First-principles data

crystal  case  method  remark  binding energy (positive if bound) relative to interstitial H 6.4 Å into the amorphous Al2O3 (Fermi level at the CBM of Si) [eV]
vacant O site with H introduced at the defect near the boundary between Al2O3 and (001)-oriented Si  0.2 Å into the amorphous Al2O3 from interface 1, the upper (001) face of Si against Al2O3  HSE06  one site in one model; its depth differs with its charge; not checked against measurements  -0.06